First-principles data

Compound, Space group, Method, Theoretical band gap [eV]
NbTaCN, C2, PBE, 0.00